Simulation summary

Fe13Ga3 (space group Amm2, orthorhombic) (under 10 GPa) was studied in DFT (PBEsol), where its net magnetic moment equals 1.63 μB per atom.

Within MS-PBEl, VSn2PtSe8 (space group P3m1, trigonal) (under uniaxial strain of +0.8% in the [0001] direction) is found to have a net magnetic moment of 0.11 μB per atom.

Within r2SCAN meta-GGA, SrMnSb (space group P4/nmm, tetragonal) (under 4.5 GPa) is found to have a net magnetic moment of 1.32 μB per atom.

ZnNi3 (space group I4/mmm, tetragonal) was studied in DFT (PBEsol), where its net magnetic moment equals 0.28 μB per atom.

Within DFT (PBEsol), Zr2Ti2CrN5 (space group Cm, monoclinic) (spin spiral, turn angle 120°) is found to have a net magnetic moment of 0.00 μB per atom.

Within r2SCAN meta-GGA, Ni3Pt4Cu (space group P4/mmm, tetragonal) (under uniaxial strain of +1% in the [001] direction) is found to have a net magnetic moment of 0.52 μB per atom.

Co4IrNiAl2 (space group Cmmm, orthorhombic) was studied in DFT-LDA, where its net magnetic moment equals 0.32 μB per atom.

MnHg3Se4 (space group P-43m, cubic) (spins antiparallel between neighbouring (110) planes) was studied in WC, where its net magnetic moment equals 0.00 μB per atom.

Rh3Cu2Ag2 (space group Cmcm, orthorhombic) was studied in DFT (PBEsol), where its net magnetic moment equals 0.04 μB per atom.

MnVSe3 (space group P21/m, monoclinic) was studied in HSE12s, where its net magnetic moment equals 0.00 μB per atom.

Within DFT (PBEsol), La3Co2O7 (space group I4/mmm, tetragonal) (remark: doubtful) is found to have a net magnetic moment of 0.21 μB per atom.

Within DFT (PBEsol), Mn3Fe2Ni2 (space group Imm2, orthorhombic) (under 5 GPa) (remark: doubtful) is found to have a net magnetic moment of 0.27 μB per atom.

Within TM, Tl2CuNiCl6 (space group P-3m1, trigonal) is found to have a net magnetic moment of 0.30 μB per atom.

When MnSe2 (P-3m1) is measured, the saturation moment per atom is 1.3 μB (monolayer, film, approximate, MBE-grown on GaSe-seeded GaAs). MnSe2 (space group R-3m, rhombohedral) (in the unit cell of MnS2) was studied in r2SCAN+rVV10, where its net magnetic moment equals 0.98 μB per atom.

KNaMnCl6 (space group C2, monoclinic) (magnetic ordering: UUD) was studied in PBEsol+U, where its net magnetic moment equals 0.11 μB per atom.

TaCo6Ge5 (space group Cmmm, orthorhombic) was studied in r2SCAN meta-GGA, where its net magnetic moment equals 0.55 μB per atom.